Calculated properties

According to PBEsol, HgZn3S4 in P3m1 (+1% biaxial strain in the (0001) plane) has a CBM effective mass of 0.12 m₀.